DFT results

Pm-3m ZrIr3 (100)/I4/mmm WSi2 (001) interface; r2SCAN+rVV10; work of interfacial separation 5.90 J/m²; minimum interfacial distance 2.25 Å; Φ(film) − Φ(substrate) 0.51 eV
P4_2/mnm RuO2 (110)/I4/mmm Sr3Ti2O7 (001) interface; r2SCAN+rVV10 (remark: this method failed a lab check: work of separation); work of interfacial separation 1.06 J/m²
P4/mmm Ba2Nb5O9 (001)/Cmcm V2B3 (010) interface; r2SCAN+rVV10; work of interfacial separation 4.57 J/m²; minimum interfacial distance 1.98 Å; Φ(film) − Φ(substrate) -0.88 eV
Pm-3m CoAl (110)/Pnma Sb2S3 (100) interface; r2SCAN+rVV10; minimum interfacial distance 2.18 Å; interface dipole 0.24 eV
P6/mmm LaGa2 (10-11)/Imma SiB3 (010) interface; r2SCAN+rVV10 (remark: this method failed a lab check: work of separation); work of interfacial separation 2.19 J/m²
Pnma HfSi (210)/Pnna GeAsSe (001) interface; r2SCAN+rVV10 (remark: this method failed a lab check: work of separation); work of interfacial separation 0.80 J/m²
TiSi2 on Si(111), with segregated Pd; r2SCAN with HSE06 band edges (remark: this method failed its lab check); n-type Schottky barrier 0.53 eV; p-type Schottky barrier 0.59 eV
Pnma Sr3GeO(100) on Fd-3m C(110); r2SCAN+rVV10; minimum interfacial distance 2.71 Å
β-Al1.25Ga0.75O3/β-Al1.5Ga0.5O3 heterostructure, coherently strained to (−201)-oriented β-Al1.5Ga0.5O3; a dielectric-dependent hybrid + spin-orbit coupling; conduction-band offset (second layer minus the first layer) 0.191 eV; computed energy gap of the first layer 6.748 eV; computed energy gap of the second layer 7.043 eV
Fm-3m LaMg3 (110)/P6_3mc CdS (11-20) interface; r2SCAN+rVV10; minimum interfacial distance 2.42 Å; interface dipole -0.61 eV
NbSi2 on AlGaAs2(110); r²SCAN; interfacial energy σ 1.39 J/m²
Tl-doped Cu at 650 K; r²SCAN; intergranular segregation free energy -0.710 eV; ΔE_seg (deepest site) -1.126 eV; volume change per dissolved impurity atom 12.221 Å3
monolayer WTe2 stacked on monolayer WSSe; r2SCAN+rVV10 with HSE06 band edges (remark: this method failed a lab check: barrier for holes); valence-band offset (bottom layer minus the top layer) -0.507 eV
P4_2/mnm MnO2 (100)/C2/m Al2O3 (100) interface; r2SCAN+rVV10 with HSE06 band edges; valence-band offset (film minus the substrate) 0.28 eV; conduction-band offset (film minus the substrate) -4.59 eV
monolayer MoTeS stacked on monolayer PdS2; r2SCAN+rVV10 with HSE06 band edges (remark: this method failed a lab check: barrier for holes); valence-band offset (bottom layer minus the top layer) -0.033 eV
Pb (111) on delafossite-type PtCoO2 (01−12); r2SCAN+rVV10; interfacial separation 1.95 Å
WGe2 on Ga2AsSb(110); r2SCAN with HSE06 band edges (remark: this method failed a lab check: a barrier's change between two contacts on one III–V crystal; this method failed a lab check: a barrier's change between two nitrides or other such compounds on Si or Ge); n-type Schottky barrier 0.15 eV; p-type Schottky barrier 0.26 eV
Mg (0001) on fluorite-type CoSi2 (111); r2SCAN+rVV10 (remark: this method failed its lab check); work of separation (WoS) 2.21 J/m²; work of adhesion Wad (at most 2γ_metal) 1.33 J/m²; equilibrium wetting angle θeq 0 °
monolayer WSe2 stacked on monolayer GeH; r2SCAN+rVV10 with HSE06 band edges; conduction-band offset (top layer minus the bottom layer) -0.356 eV
ZrPt3 on GaN(0001); r2SCAN with HSE06 band edges (remark: this method failed its lab check); n-type Schottky barrier 1.26 eV; p-type Schottky barrier 1.89 eV
P6_3/mmc Dy (10-10) contact to P-3m1 La2O3 (01-11); r2SCAN+rVV10 with HSE06 band edges (remark: this method failed a lab check: a barrier's change between two metals on one substrate; 4f levels left out); n-type Schottky barrier 0.97 eV; p-type Schottky barrier 4.31 eV
amorphous Si0.8Al0.2O1.9 in contact with ML WS2; dielectric-dependent PBE0 (remark: a learned potential made the glass; this method failed its lab check); computed dielectric film band gap (Eg) 8.977 eV
Ga- or In-site Mg at the In0.5Ga0.5As-on-InP(001) interface, 1.43×10¹⁴ per cm²; r²SCAN; energy at the In site in bulk InP relative to the main interface site 0.13 eV; dopant energy when replacing indium in the seventh atomic layer on the InP side, referenced to the principal interface site 0.12 eV; energy of the impurity replacing In in the third atomic layer of InP with respect to the main interface site 0.03 eV; site energy w.r.t. the main interface site (substituting for In, 1st InP atomic layer) 0.00 eV; energy at the Ga site in the second atomic layer of In0.5Ga0.5As relative to the main interface site 0.01 eV; energy at the In site in bulk In0.5Ga0.5As relative to the main interface site 0.04 eV
largely disordered Be3Al electrode on amorphous HfO2, with 4.5 O/nm² at the interface; r²SCAN (remark: a learned potential made the glass); Φm,vac (separated metal slab) 4.352 eV